r2SCAN+U run on Cd2FeGeO4 in P1 finished: average self-force constant of Cd = 86 N/m, average self-force constant of Fe = 124 N/m, average self-force constant of Ge = 521 N/m, average self-force constant of O = 190 N/m
r2SCAN and HSE06 run on gadolinium niobate (GdNbO₄) in P2/c finished: static dielectric constant κ = 16.8
r2SCAN run on Zn₃ScAlO₆ in R3m (remark: signs depend on the cell's orientation) finished: ionic contribution to the Pockels coefficient r13 = -0.13 pm/V, ionic contribution to the Pockels coefficient r51 = -0.01 pm/V, ionic contribution to the Pockels coefficient r22 = -0.23 pm/V, ionic contribution to the Pockels coefficient r33 = -0.15 pm/V
HSE06 with spin–orbit coupling run on orthorhombic Y2TiO5 in Pnma, holes finished: thermoelectric power at 900 K and a carrier density of 1e+18 cm⁻³ = 781 uV/K, thermoelectric power at 900 K and a carrier density of 1e+19 cm⁻³ = 583 uV/K, thermoelectric power at 900 K and a carrier density of 1e+20 cm⁻³ = 384 uV/K, thermoelectric power at 900 K and a carrier density of 1e+21 cm⁻³ = 186 uV/K
r2SCAN run on NiAlCr₄S₈ in F4̄3m, 300 K finished: frequency ω at which the normalized cumulative κL of 100 nm grains reaches 50% = 85 1/cm, frequency ω at which the normalized cumulative κL of 100 nm grains reaches 90% = 199 1/cm
r2SCAN run on Dy2O2(CN2) in P-3m1, at 600 K finished: frequency ω at which the normalized cumulative κL of 100 nm grains reaches 50% = 88 1/cm, frequency ω at which the normalized cumulative κL of 100 nm grains reaches 90% = 183 1/cm
r2SCAN run on Zr3NiO in Cmcm finished: ωp (E ∥ a) = 3.9 eV, ħω_p,b = 2.9 eV, c-axis plasma frequency = 2.9 eV
r2SCAN with spin–orbit coupling run on tin selenohypodiphosphate (Sn₂P₂Se₆) in P2₁/c, p-type carriers (remark: The undoped crystal's own electrons and holes change the coefficient by 10 μV/K or more up to 10¹⁸ per cm³ at 900 K, and the second set's often at heavier doping and lower temperature too. Those values hang on the gap, and on giving electrons and holes the same relaxation time. r2SCAN usually makes a gap too narrow. HSE06 gives these bands a gap of 1.67 eV) finished: thermoelectric power at 900 K and a carrier density of 1e+18 cm⁻³ = 711 uV/K, thermoelectric power at 900 K and a carrier density of 1e+19 cm⁻³ = 528 uV/K, thermoelectric power at 900 K and a carrier density of 1e+20 cm⁻³ = 332 uV/K, thermoelectric power at 900 K and a carrier density of 1e+21 cm⁻³ = 145 uV/K
r2SCAN run on CaGa₂As₂ in R3̄m finished: centroid of the Ca-projected phonon DOS = 163 1/cm, centroid of the Ga-projected phonon DOS = 160 1/cm, centroid of the As-projected phonon DOS = 162 1/cm
r2SCAN run on SrGe₇P₁₂ in R3̄, 300 K finished: lattice thermal conductivity along the a axis within a single 100 nm grain = 0.99 W m⁻¹ K⁻¹, b-axis κph within one 100 nm crystallite = 0.99 W m⁻¹ K⁻¹, phonon thermal conductivity in the c direction inside one 100 nm grain = 0.68 W m⁻¹ K⁻¹
r2SCAN and r2SCAN+rVV10 run on HgC₁₂N₆H₈Br₂ in P1̄ finished: ωLO,max = 3210 1/cm
r2SCAN+U run on LuNiO3 in P21/c finished: average phonon frequency = 347 1/cm, Debye temperature from the mean phonon frequency = 665 K, largest phonon band gap = 0 1/cm, E_ZPE = 64.5 meV per atom, heat capacity per unit mass at constant volume and 298 K = 0.344 kJ/(kg K)
r2SCAN+rVV10 run on Ba₂GeSb₄S₁₀ in P4₂/mbc (remark: without LO-TO splitting) finished: maximum zone-center phonon frequency (no LO-TO splitting) = 402 1/cm
r2SCAN with spin–orbit coupling run on Mg₂Ta₂O₇ in P1̄, p-type carriers finished: thermoelectric power at 600 K and a carrier density of 1e+18 cm⁻³ = 796 uV/K, thermoelectric power at 600 K and a carrier density of 1e+19 cm⁻³ = 598 uV/K, thermoelectric power at 600 K and a carrier density of 1e+20 cm⁻³ = 400 uV/K, thermoelectric power at 600 K and a carrier density of 1e+21 cm⁻³ = 210 uV/K
r2SCAN+rVV10 and r2SCAN run on Ag₃VTe₄ in P4̄3m finished: peak center of the strongest Raman line = 147 1/cm, percentage share of the strongest Raman line in the spectrum's area = 50, Raman scattering efficiency of the most intense mode = 10000 ×10⁻⁹ per cm per sr, total Raman scattering efficiency S = 20000 ×10⁻⁹ per cm per sr, mean ε∞ = 8.23
r2SCAN run on TlSmMo₂O₈ in P4/nnc finished: electron polaron coupling constant α = 4.60, polaron binding energy for electrons = 165 meV, electron effective mass including polaronic renormalisation = 4.1 m₀, αh = 6.36, averaged LO-phonon energy ELO = 34 meV